Calculated properties

Re(0001)–single-layer phosphorene interface
functional: r2SCAN+rVV10 with HSE06 band edges
remark: the sheet didn't stay whole; this method failed a lab check: a barrier's change between two contacts, against spectra
electron Schottky barrier: 0.597 eV
hole Schottky barrier: 0.920 eV

Ir(111) bonded to MgF₂(100)
functional: r2SCAN+rVV10 with HSE06 band edges
electron Schottky barrier: 3.61 eV

Pnma Co₂Si(001) contact to I-42d SiO₂(100)
functional: r2SCAN+rVV10 with HSE06 band edges
remark: this method failed a lab check: a barrier's change between two metals on one substrate
electron Schottky barrier: 3.36 eV
hole Schottky barrier: 4.47 eV

Fm-3m Pt(100) contact to P-3m1 Sm₂O₂Se(01-11)
functional: r2SCAN+rVV10 with HSE06 band edges
remark: this method failed a lab check: a barrier's change between two metals on one substrate; 4f levels left out
electron Schottky barrier: 2.00 eV
hole Schottky barrier: 0.969 eV

GaN covered by amorphous B₀.₉Hf₀.₁O₁.₅₅
functional: r2SCAN with hybrid band edges
remark: a learned potential made the glass; this method failed a lab check: barrier for electrons
conduction-edge offset (B₀.₉Hf₀.₁O₁.₅₅ minus GaN): 4.37 eV

PtGa₂ deposited on AlSb(110)
functional: r2SCAN with HSE06 band edges
remark: this method failed a lab check: a barrier's change between two contacts on one III–V crystal; this method failed a lab check: a barrier's change between two nitrides or other such compounds on Si or Ge
electron Schottky barrier: 0.899 eV
hole Schottky barrier: 0.673 eV

Co deposited on ZnSe(001)
functional: r2SCAN with HSE06 band edges
remark: this method failed a lab check: a barrier's change between two contacts on one III–V crystal; this method failed a lab check: a barrier's change between two nitrides or other such compounds on Si or Ge
electron Schottky barrier: 1.77 eV
hole Schottky barrier: 0.518 eV
experiment: Co on ZnSe: Schottky barrier for electrons = 1.72 eV

Ta(110) on MgO(110) (rock salt structure)
functional: r2SCAN+rVV10 with HSE06 band edges
electron Schottky barrier: 2.39 eV

Fm-3m Co2MnGa(100) on C2/m Al2O3(100)
functional: r2SCAN+rVV10 with HSE06 band edges
remark: this method failed a lab check: a barrier's change between two metals on one substrate
electron Schottky barrier: 2.00 eV
hole Schottky barrier: 4.64 eV

Fm-3m Pt(111) contact to Fd-3m C(111), fit 4
functional: r2SCAN+rVV10 with HSE06 band edges
remark: this method failed a lab check: a barrier's change between two metals on one substrate
electron Schottky barrier: 4.20 eV
hole Schottky barrier: 1.10 eV
experiment: Pt on C (diamond): Schottky barrier for holes = 2 eV (film, oxidised surface, boron-doped CVD layer)

La deposited on InGaP₂(001)
functional: r2SCAN with HSE06 band edges
remark: this method failed a lab check: a barrier's change between two contacts on one III–V crystal; this method failed a lab check: a barrier's change between two nitrides or other such compounds on Si or Ge
electron Schottky barrier: 0.164 eV
hole Schottky barrier: 1.57 eV

Fm-3m Pd(111) contact to Cmcm Al₂TiO₅(010)
functional: r2SCAN+rVV10 with HSE06 band edges
remark: this method failed a lab check: a barrier's change between two metals on one substrate
electron Schottky barrier: 1.14 eV
hole Schottky barrier: 3.58 eV

P2₁/c MoO₂(10-1) contact to P6₃/mmc BN(0001)
functional: r2SCAN+rVV10 with HSE06 band edges
remark: this method failed a lab check: a barrier's change between two metals on one substrate
electron Schottky barrier: 3.58 eV
hole Schottky barrier: 1.94 eV

Ta(110) bonded to LaScO₃(001)
functional: r2SCAN+rVV10 with HSE06 band edges
electron Schottky barrier: 1.86 eV

P6/mmm ScB₂(10-11) contact to P6₃/mmc MoTe₂(0001)
functional: r2SCAN+rVV10 with HSE06 band edges
remark: this method failed a lab check: a barrier's change between two metals on one substrate
electron Schottky barrier: 0.312 eV
hole Schottky barrier: 0.896 eV

P6₃/mmc TaS₂(0001) contact to P2₁/c La₂SiO₅(010)
functional: r2SCAN+rVV10 with HSE06 band edges
remark: this method failed a lab check: a barrier's change between two metals on one substrate
electron Schottky barrier: 4.61 eV
hole Schottky barrier: 1.63 eV

Pm-3m RuAl(100) on P63/mmc MgMoN2(10-12)
functional: r2SCAN+rVV10 with HSE06 band edges
remark: this method failed a lab check: a barrier's change between two metals on one substrate
electron Schottky barrier: 1.26 eV
hole Schottky barrier: 0.0239 eV

Fm-3m PrH₂(111) contact to I-42d CaGeN₂(110)
functional: r2SCAN+rVV10 with HSE06 band edges
remark: this method failed a lab check: a barrier's change between two metals on one substrate; 4f levels left out
electron Schottky barrier: 2.23 eV
hole Schottky barrier: 1.78 eV

P4/mbm YB4(001) on I41/a CaWO4(001)
functional: r2SCAN+rVV10 with HSE06 band edges
remark: this method failed a lab check: a barrier's change between two metals on one substrate
electron Schottky barrier: 0.442 eV
hole Schottky barrier: 5.14 eV

Cmcm TiSi₂(010) contact to Fm-3m TbN(100)
functional: r2SCAN+rVV10 with HSE06 band edges
remark: this method failed a lab check: a barrier's change between two metals on one substrate; 4f levels left out
electron Schottky barrier: -0.142 eV
hole Schottky barrier: 0.871 eV

Fm-3m Ag(110) contact to Pca2₁ ZrO₂(110), fit 2
functional: r2SCAN+rVV10 with HSE06 band edges
remark: this method failed a lab check: a barrier's change between two metals on one substrate
electron Schottky barrier: 1.81 eV
hole Schottky barrier: 3.69 eV

VSi₂ deposited on AlP(001)
functional: r2SCAN with HSE06 band edges
remark: this method failed a lab check: a barrier's change between two contacts on one III–V crystal; this method failed a lab check: a barrier's change between two nitrides or other such compounds on Si or Ge
electron Schottky barrier: 0.664 eV
hole Schottky barrier: 1.59 eV

P4/mmm MnPd(001) on P41212 MgAs4(101)
functional: r2SCAN+rVV10 with HSE06 band edges
remark: this method failed a lab check: a barrier's change between two metals on one substrate
electron Schottky barrier: 0.733 eV
hole Schottky barrier: 0.669 eV

Pm-3m ErMg(110) contact to Pnma YAlO₃(001)
functional: r2SCAN+rVV10 with HSE06 band edges
remark: this method failed a lab check: a barrier's change between two metals on one substrate; 4f levels left out
electron Schottky barrier: 2.60 eV
hole Schottky barrier: 4.76 eV

ZrN deposited on BeTe(001)
functional: r2SCAN with HSE06 band edges
remark: this method failed a lab check: a barrier's change between two contacts on one III–V crystal; this method failed a lab check: a barrier's change between two nitrides or other such compounds on Si or Ge
electron Schottky barrier: 2.01 eV
hole Schottky barrier: 0.399 eV

Fm-3m Co(100) contact to Fm-3m Ba₂MgWO₆(100)
functional: r2SCAN+rVV10 with HSE06 band edges
remark: this method failed a lab check: a barrier's change between two metals on one substrate
electron Schottky barrier: 1.02 eV
hole Schottky barrier: 3.27 eV

R-3m PdCoO₂(01-12) contact to Pnma PbBi₂S₄(001)
functional: r2SCAN+rVV10 with HSE06 band edges
remark: this method failed a lab check: a barrier's change between two metals on one substrate
electron Schottky barrier: -0.0453 eV
hole Schottky barrier: 1.33 eV

Fm-3m Al(110) contact to Fm-3m ZrO₂(110), fit 3
functional: r2SCAN+rVV10 with HSE06 band edges
remark: this method failed a lab check: a barrier's change between two metals on one substrate
electron Schottky barrier: 0.451 eV
hole Schottky barrier: 4.54 eV
experiment: Al on ZrO2: Schottky barrier for electrons = 1.6 eV (film, internal photoemission)

PtGe deposited on Ge(001)
functional: r2SCAN with HSE06 band edges
electron Schottky barrier: 0.774 eV
hole Schottky barrier: -0.122 eV

Fm-3m Pt(111) contact to C2/m As₂Te₃(100)
functional: r2SCAN+rVV10 with HSE06 band edges
remark: this method failed a lab check: a barrier's change between two metals on one substrate
electron Schottky barrier: 0.295 eV
hole Schottky barrier: 0.371 eV

Co on Ge(110)
functional: r2SCAN with HSE06 band edges
electron Schottky barrier: 0.627 eV
hole Schottky barrier: 0.0260 eV
experiment: Co on Ge: Schottky barrier for electrons = 0.5 eV (300 K, n-type, highest reported value)

Fm-3m Au(111) contact to P-3m1 Sm₂O₂S(0001)
functional: r2SCAN+rVV10 with HSE06 band edges
remark: this method failed a lab check: a barrier's change between two metals on one substrate; 4f levels left out
electron Schottky barrier: 2.16 eV
hole Schottky barrier: 1.77 eV